Simulation summary

* PtRh4 (I4/m, #87), (100) face, film thickness 9.0 Å: LDA computed band gap 0.0 eV
* ZrCuGe (Pnma): HISS computed band gap 0.0 eV
* Rh2RuFeLa4Ge8 (Cm, #8): SCAN+rVV10 computed band gap 0.0 eV
* Ag2GeTe3 (Imm2, #44): optB88-vdW computed band gap 0.0 eV; vs measured: Ag2GeTe3 (phase not stated): band gap 0.25 eV (existence of the compound disputed)
* PdRh3 (I4/mmm, #139), (100) face, film thickness 7.6 Å: r2SCAN computed band gap 0.0 eV
* SnVS4 (Imma, #74), (110) face, film thickness 9.8 Å: HSEsol computed band gap 0.0 eV
* MoZrS2Te2 (Cm, #8): LDA computed band gap 0.0 eV
* MgZnO2 (Pmmn): DD-RSH-CAM computed band gap 5.7 eV; vs measured: Mg0.5Zn0.5O (alloy): band gap 4.5 eV (film)
* Hg2Cu4Si2Te7S (P1, #1): r2SCAN computed band gap 0.5 eV
* PtHf4S10 (C2/m, #12): N12-SX computed band gap 2.1 eV
* MgSrO2 (P3121, #152): HSE06 computed band gap 4.8 eV
* AlPtTa (F-43m, #216): HSE06 computed band gap 1.2 eV